DFT results

crystal & space group & theory & remark & result \\
\hline
NiW2O6 & #225 & r²SCAN+U & the magnetic order is undecided & largest atomic moment 1.00 μB; magnetisation 0.00 T; size of the spin polarisation at Fermi level 0.00 %; lead of parallel spins over the best other order -1 meV per magnetic atom \\
Ti2MnCuAl4 & #123 & DFT (PBEsol) & - & formation energy -0.31 eV/atom \\